GGA-PBEsol gives the hexagonal TlBaSb (10-10) surface (P63mc) (12.6 Å film) an electron affinity χ of 2.91 eV. HSE06 predicts that the (010) surface of Fr2Tl3I5 (C2/m) (5.1 Å film) has an electron affinity χ of 1.64 eV. r²SCAN gives a 2D form of monoclinic Hf2SSe3 (P2/m) (1 layer) an electron affinity χ of 5.01 eV. r²SCAN gives the (001) surface of TlTaSe3 (Pnma) (22.1 Å film) an electron affinity χ of 4.76 eV.